Simulation summary

TASK gives Mg_In-H complex near the a-HfO2/a-In2O3 interface (distance from interface 1 into the amorphous In2O3: 3.0 Å) (remark: one site in one model; a metastable level in HSE06; the glass itself may hold the carrier; the same calculation in HSE06 missed its lab check) an Et − Ev (+1/0), a-In2O3 of 0.10 eV.